Simulation summary

crystal & space group & theory & net magnetic moment μ [Bohr magnetons per atom] \\
\hline
RbTlMnF5 & Pmmm & r²SCAN+U & 0.0 \\